{"compound": "MoF6 in the solid state", "system": "crystalline molecular solid, Pnma symmetry, primitive-cell Z = 4", "method": "rev-vdW-DF2", "remark": "the volume may be wrong, to judge by measurements", "mean distance between bonded molybdenum and fluorine atoms [Å]": 1.848, "closest intermolecular F···F contact [Å]": 2.95, "shortest intermolecular Mo···F distance [Å]": 3.64}